Relaxed structures from a DFT study of atomic N adsorbed on Mo(110) precovered with 2.3 (Cp) per nm²

They can include metastable forms and reference structures, such as a clean host or a free molecule. Learned potentials proposed many of the starting structures, and made any amorphous part.

A slab (C20H20Mo100N), relaxed in rev-vdW-DF2 with the first 50 atoms held:
141
Lattice="13.6343 0 0 -4.5448 12.8545 0 0 0 22.5" pbc="T T F"
Mo 0 0 6
Mo 2.727 0 6
Mo 5.454 0 6
Mo 8.181 0 6
Mo 10.907 0 6
Mo -0.909 2.571 6
Mo 1.818 2.571 6
Mo 4.545 2.571 6
Mo 7.272 2.571 6
Mo 9.998 2.571 6
Mo -1.818 5.142 6
Mo 0.909 5.142 6
Mo 3.636 5.142 6
Mo 6.363 5.142 6
Mo 9.089 5.142 6
Mo -2.727 7.713 6
Mo 0 7.713 6
Mo 2.727 7.713 6
Mo 5.454 7.713 6
Mo 8.181 7.713 6
Mo -3.636 10.284 6
Mo -0.909 10.284 6
Mo 1.818 10.284 6
Mo 4.545 10.284 6
Mo 7.272 10.284 6
Mo 0.909 1.286 8.226
Mo 3.636 1.286 8.226
Mo 6.363 1.286 8.226
Mo 9.089 1.286 8.226
Mo 11.816 1.286 8.226
Mo 0 3.856 8.226
Mo 2.727 3.856 8.226
Mo 5.454 3.856 8.226
Mo 8.181 3.856 8.226
Mo 10.907 3.856 8.226
Mo -0.909 6.427 8.226
Mo 1.818 6.427 8.226
Mo 4.545 6.427 8.226
Mo 7.272 6.427 8.226
Mo 9.999 6.427 8.226
Mo -1.818 8.998 8.226
Mo 0.909 8.998 8.226
Mo 3.636 8.998 8.226
Mo 6.363 8.998 8.226
Mo 9.089 8.998 8.226
Mo -2.727 11.569 8.226
Mo 0 11.569 8.226
Mo 2.727 11.569 8.226
Mo 5.454 11.569 8.226
Mo 8.181 11.569 8.226
Mo 8.194 0.012 10.449
Mo 4.553 2.542 10.445
Mo 1.828 2.574 10.448
Mo 9.989 2.597 10.432
Mo 6.35 5.129 10.437
Mo 11.803 5.127 10.439
Mo 9.075 5.152 10.448
Mo 2.751 7.714 10.447
Mo 5.472 7.703 10.447
Mo 1.803 10.277 10.449
Mo 7.243 10.296 10.444
Mo -4.541 12.843 10.426
Mo 2.716 0.016 10.455
Mo 10.917 0.005 10.469
Mo -0.89 2.547 10.453
Mo 7.271 2.569 10.462
Mo 0.89 5.138 10.45
Mo 3.625 5.126 10.46
Mo -2.694 7.698 10.478
Mo 0.019 7.721 10.493
Mo 8.192 7.717 10.46
Mo -0.909 10.29 10.456
Mo 4.522 10.296 10.456
Mo 9.995 10.285 10.477
Mo 0.926 12.839 10.463
Mo 10.88 3.876 12.543
Mo 3.671 8.974 12.527
Mo 3.673 1.269 12.555
Mo 9.072 1.273 12.619
Mo 11.823 1.365 12.56
Mo 2.73 3.829 12.582
Mo 0.053 3.898 12.614
Mo 5.48 3.872 12.617
Mo 0.883 8.967 12.619
Mo 6.323 9.04 12.556
Mo 8.979 9.062 12.599
Mo -0.044 11.533 12.561
Mo 0.893 1.285 12.715
Mo 6.39 1.252 12.675
Mo 8.18 3.908 12.657
Mo 1.914 6.445 12.668
Mo 4.592 6.399 12.69
Mo 7.294 6.455 12.664
Mo 10.066 6.485 12.66
Mo -1.857 8.977 12.68
Mo 2.685 11.518 12.694
Mo -2.714 11.586 12.661
Mo 5.429 11.618 12.689
Mo 8.168 11.594 12.699
Mo -0.878 6.325 12.755
N 10.37 8.12 13.758
C 9.225 0.08 14.642
C 12.959 0.711 14.639
C 1.406 4.919 14.558
C 8.011 0.977 14.652
C 6.531 4.177 14.66
C -0.111 5.01 14.652
C 5.324 5.072 14.655
C 7.709 5.075 14.729
C 5.835 6.46 14.741
C 0.814 7.186 14.749
C 4.166 11.546 14.748
C 6.834 0.078 14.751
C 1.937 6.27 14.827
C -3.977 11.587 14.766
C 8.285 12.102 14.824
C -3.056 12.736 14.78
C 0.716 1.118 14.873
H 12.139 1.391 14.938
C -0.444 6.436 14.863
C 7.273 6.44 14.904
C 2.736 11.573 14.94
H 1.932 4.061 15.009
H 8.681 4.753 15.117
H 5.246 7.288 15.148
H 0.886 8.226 15.105
H 5.87 0.404 15.156
H -0.69 4.261 15.206
H -3.705 10.622 15.196
H 4.765 10.725 15.152
H -2.047 12.664 15.189
H 10.078 0.376 15.259
H 8.049 1.868 15.285
H 6.501 3.286 15.293
H 4.462 4.771 15.258
H 2.841 6.465 15.405
H 7.87 7.23 15.357
H 2.156 10.789 15.42
H 1.015 1.97 15.485
H -1.28 6.776 15.478
H 7.535 11.658 15.483

A slab (C20H20Mo100N), relaxed in rev-vdW-DF2 with the first 50 atoms held:
141
Lattice="13.6343 0 0 -4.5448 12.8545 0 0 0 22.5" pbc="T T F"
Mo 0 0 6
Mo 2.727 0 6
Mo 5.454 0 6
Mo 8.181 0 6
Mo 10.907 0 6
Mo -0.909 2.571 6
Mo 1.818 2.571 6
Mo 4.545 2.571 6
Mo 7.272 2.571 6
Mo 9.998 2.571 6
Mo -1.818 5.142 6
Mo 0.909 5.142 6
Mo 3.636 5.142 6
Mo 6.363 5.142 6
Mo 9.089 5.142 6
Mo -2.727 7.713 6
Mo 0 7.713 6
Mo 2.727 7.713 6
Mo 5.454 7.713 6
Mo 8.181 7.713 6
Mo -3.636 10.284 6
Mo -0.909 10.284 6
Mo 1.818 10.284 6
Mo 4.545 10.284 6
Mo 7.272 10.284 6
Mo 0.909 1.286 8.226
Mo 3.636 1.286 8.226
Mo 6.363 1.286 8.226
Mo 9.089 1.286 8.226
Mo 11.816 1.286 8.226
Mo 0 3.856 8.226
Mo 2.727 3.856 8.226
Mo 5.454 3.856 8.226
Mo 8.181 3.856 8.226
Mo 10.907 3.856 8.226
Mo -0.909 6.427 8.226
Mo 1.818 6.427 8.226
Mo 4.545 6.427 8.226
Mo 7.272 6.427 8.226
Mo 9.999 6.427 8.226
Mo -1.818 8.998 8.226
Mo 0.909 8.998 8.226
Mo 3.636 8.998 8.226
Mo 6.363 8.998 8.226
Mo 9.089 8.998 8.226
Mo -2.727 11.569 8.226
Mo 0 11.569 8.226
Mo 2.727 11.569 8.226
Mo 5.454 11.569 8.226
Mo 8.181 11.569 8.226
Mo 1.801 2.557 10.443
Mo 7.274 2.555 10.435
Mo 0.922 5.114 10.437
Mo 3.631 5.153 10.447
Mo 9.113 5.153 10.444
Mo -2.732 7.743 10.428
Mo 5.453 7.691 10.445
Mo -0.89 10.287 10.428
Mo 4.556 10.279 10.419
Mo 7.253 10.271 10.437
Mo 9.088 12.843 10.408
Mo 5.452 0.017 10.452
Mo 4.53 2.579 10.474
Mo 9.984 2.586 10.461
Mo 12.703 2.569 10.466
Mo -1.796 5.147 10.47
Mo 6.38 5.116 10.473
Mo -0.02 7.707 10.476
Mo 2.711 7.723 10.47
Mo 8.177 7.708 10.452
Mo -3.637 10.283 10.479
Mo 1.818 10.293 10.459
Mo 3.653 12.833 10.472
Mo -1.801 12.851 10.456
Mo 6.383 12.851 10.467
Mo 11.778 1.315 12.548
Mo 5.465 3.838 12.55
Mo -0.874 6.406 12.531
Mo -2.74 11.57 12.539
Mo 0.939 1.319 12.587
Mo 6.367 1.299 12.563
Mo 9.107 1.251 12.555
Mo 4.646 6.373 12.558
Mo 9.978 6.415 12.591
Mo 1.844 6.471 12.64
Mo 6.363 9.002 12.604
Mo 9.05 9.009 12.639
Mo 2.759 11.551 12.553
Mo 3.6 1.293 12.689
Mo 0.021 3.833 12.7
Mo 8.183 3.812 12.722
Mo 2.751 3.9 12.699
Mo 10.915 3.898 12.711
Mo 7.311 6.376 12.681
Mo -1.826 9.027 12.729
Mo 3.618 8.975 12.65
Mo 0.846 9.06 12.725
Mo 5.445 11.508 12.704
Mo 0.013 11.596 12.699
Mo 8.193 11.589 12.681
N 2.338 7.99 13.771
C 2.053 1.553 14.642
C 0.812 2.412 14.638
C 10.158 5.309 14.643
C 1.283 3.816 14.746
C 8.928 6.175 14.657
C 7.296 9.249 14.677
C 8.501 10.105 14.743
C 6.122 10.178 14.658
C -1.859 10.735 14.662
C 3.201 2.483 14.76
C 9.681 3.908 14.76
C 7.773 5.251 14.767
C -0.34 8.989 14.814
C 0.425 10.253 14.784
C -0.532 11.365 14.822
C 6.67 11.551 14.758
C 2.716 3.833 14.939
C -1.76 9.294 14.903
C 8.105 11.483 14.923
C 8.249 3.901 14.958
H -2.767 11.288 14.951
H 4.167 2.18 15.175
H 10.302 3.105 15.168
H 0.661 4.617 15.158
H 6.805 5.56 15.176
H 11.025 5.632 15.229
H 0.083 8.076 15.234
H 9.438 9.739 15.166
H 5.226 9.907 15.221
H 1.411 10.322 15.245
H 6.096 12.384 15.172
H 2.044 0.647 15.256
H -0.037 2.09 15.251
H 8.948 7.079 15.273
H 7.236 8.354 15.302
H 3.265 4.634 15.43
H 8.7 12.246 15.425
H 7.694 3.106 15.453
H -2.457 8.698 15.496
H -0.377 12.227 15.475

A slab (C20H20Mo100N), relaxed in rev-vdW-DF2 with the first 50 atoms held:
141
Lattice="13.6343 0 0 -4.5448 12.8545 0 0 0 22.5" pbc="T T F"
Mo 0 0 6
Mo 2.727 0 6
Mo 5.454 0 6
Mo 8.181 0 6
Mo 10.907 0 6
Mo -0.909 2.571 6
Mo 1.818 2.571 6
Mo 4.545 2.571 6
Mo 7.272 2.571 6
Mo 9.998 2.571 6
Mo -1.818 5.142 6
Mo 0.909 5.142 6
Mo 3.636 5.142 6
Mo 6.363 5.142 6
Mo 9.089 5.142 6
Mo -2.727 7.713 6
Mo 0 7.713 6
Mo 2.727 7.713 6
Mo 5.454 7.713 6
Mo 8.181 7.713 6
Mo -3.636 10.284 6
Mo -0.909 10.284 6
Mo 1.818 10.284 6
Mo 4.545 10.284 6
Mo 7.272 10.284 6
Mo 0.909 1.286 8.226
Mo 3.636 1.286 8.226
Mo 6.363 1.286 8.226
Mo 9.089 1.286 8.226
Mo 11.816 1.286 8.226
Mo 0 3.856 8.226
Mo 2.727 3.856 8.226
Mo 5.454 3.856 8.226
Mo 8.181 3.856 8.226
Mo 10.907 3.856 8.226
Mo -0.909 6.427 8.226
Mo 1.818 6.427 8.226
Mo 4.545 6.427 8.226
Mo 7.272 6.427 8.226
Mo 9.999 6.427 8.226
Mo -1.818 8.998 8.226
Mo 0.909 8.998 8.226
Mo 3.636 8.998 8.226
Mo 6.363 8.998 8.226
Mo 9.089 8.998 8.226
Mo -2.727 11.569 8.226
Mo 0 11.569 8.226
Mo 2.727 11.569 8.226
Mo 5.454 11.569 8.226
Mo 8.181 11.569 8.226
Mo 13.63 0.002 10.449
Mo -0.9 2.575 10.447
Mo 4.544 2.562 10.409
Mo -1.808 5.136 10.43
Mo 6.364 5.121 10.446
Mo 0.888 5.157 10.419
Mo 8.184 7.712 10.423
Mo 4.536 10.289 10.413
Mo 9.968 10.281 10.432
Mo -1.83 12.839 10.434
Mo 5.44 0.011 10.466
Mo 10.915 0.023 10.454
Mo 7.288 2.548 10.46
Mo 1.824 2.58 10.473
Mo 9.995 2.58 10.467
Mo 3.629 5.137 10.456
Mo 9.094 5.139 10.486
Mo -2.709 7.708 10.466
Mo 0.02 7.713 10.451
Mo 2.741 7.705 10.472
Mo 5.466 7.711 10.484
Mo -0.924 10.277 10.453
Mo 1.811 10.293 10.474
Mo 7.245 10.29 10.473
Mo 3.656 12.836 10.454
Mo 6.416 1.246 12.537
Mo 2.721 3.911 12.513
Mo 6.369 8.979 12.529
Mo 11.8 1.236 12.603
Mo 0.028 3.881 12.644
Mo 5.497 3.859 12.594
Mo 9.993 6.496 12.567
Mo -1.804 9.014 12.575
Mo 9.116 9.021 12.551
Mo 0.812 9.069 12.585
Mo -2.725 11.604 12.618
Mo 2.682 11.563 12.566
Mo 0.957 1.274 12.654
Mo 3.672 1.317 12.677
Mo 9.128 1.275 12.709
Mo 8.16 3.822 12.698
Mo 10.953 3.901 12.679
Mo 4.64 6.333 12.747
Mo -0.893 6.436 12.689
Mo 7.327 6.445 12.733
Mo 1.856 6.458 12.65
Mo 3.6 8.964 12.663
Mo 5.393 11.509 12.689
Mo -0.053 11.578 12.72
Mo 8.134 11.587 12.668
N 3.168 7.404 13.768
C 11.897 0.097 14.632
C 10.653 0.953 14.638
C 6.527 4.054 14.644
C 11.157 5.809 14.63
C -1.567 11.875 14.648
C -2.807 12.731 14.64
C 2.205 1.284 14.718
C 7.723 4.928 14.749
C 5.334 4.976 14.671
C 6.88 11.546 14.732
C -0.417 12.809 14.742
C 9.509 0.023 14.757
C -1.111 3.922 14.761
C 11.115 4.342 14.811
C -0.266 5.124 14.795
C 5.869 6.351 14.816
C 3.64 1.309 14.906
C -1.119 6.299 14.867
H 10.296 6.444 14.916
C 5.451 11.532 14.936
C 7.302 6.295 14.968
H 1.587 2.092 15.126
H 7.504 10.737 15.127
H 8.54 0.326 15.166
H -0.791 2.985 15.22
H 6.49 3.136 15.241
H 8.662 4.569 15.174
H 0.747 5.121 15.198
H 0.545 12.511 15.17
H 12.723 0.418 15.276
H 10.662 1.852 15.26
H 4.459 4.683 15.261
H 5.283 7.162 15.253
H -1.572 10.97 15.263
H -3.638 12.411 15.276
H 4.187 2.106 15.407
H -0.862 7.208 15.408
H 4.893 10.725 15.406
H 10.419 3.863 15.506
H 7.896 7.054 15.473
